Calculated properties

| Compound | Case | Functional | Remark | Result |
|---|---|---|---|---|
| β-Si3N4(0001) with 6.0 NH2 and 6.0 NH per nm² | reaction N-H* + N-Ta(NH2)4* → (N)2Ta(NH2)3* + NH3 (condensation; following N-H* + TaCl5 → N-TaCl4* + HCl and then N-TaCl4* + NH3 → N-TaCl3(NH2)* + HCl and then N-TaCl3(NH2)* + NH3 → N-TaCl2(NH2)2* + HCl and then N-TaCl2(NH2)2* + NH3 → N-TaCl(NH2)3* + HCl and then N-TaCl(NH2)3* + NH3 → N-Ta(NH2)4* + HCl; the grafted Ta is bonded to one NH of the surface), 1.50 nm² cell | r2SCAN+rVV10 | - | highest occupied level of the slab (before the step, relative to vacuum) -4.37 eV; lowest unoccupied level of the slab (before the step, relative to vacuum) -0.98 eV |
| dimerized silicon (100)-(2×1) with one Si–H bond per dimer atom | reaction Si-H* + Si(OEt)4 → Si-OEt* + SiH(OEt)3 (ligand's swap with surface hydrogen), lateral cell size 1.18 nm² | r2SCAN+rVV10 | its k-points omit Γ, so the gap may be too wide | highest occupied level of the slab (before the step, relative to vacuum) -5.26 eV; lowest unoccupied level of the slab (before the step, relative to vacuum) -3.56 eV; highest occupied level of the slab (after the step, with any gaseous product gone, relative to vacuum) -4.99 eV |